DFT results

* Sr2TlAsI2 [P-6m2]: PET-MAD-S 1.6 (machine-learned potential) (remark: without LO-TO splitting) ω_max(Γ) 167 cm^-1
* WMo [Cmmm], -1% biaxial strain in the (001) plane: DFT-LDA (remark: doubtful: the k-mesh, or the interpolation on it, may be too coarse) density of states within about 0.2 eV of the Fermi energy 0.570 states/eV per atom
* RuCu [P4/mmm, #123]: PW91 density of states within about 0.2 eV of the Fermi energy 1.378 states/eV per atom, Fermi velocity averaged over the Fermi surface 3.730 10⁵ m/s
* Zn5Se4Te [I-4m2, #119]: DFT (PBEsol) CBM effective mass 0.09 m0